1. orthorhombic GaAl$_4$N$_5$ in Imm2: HSE06+BSE refractive index at 589 nm with excitons 2.235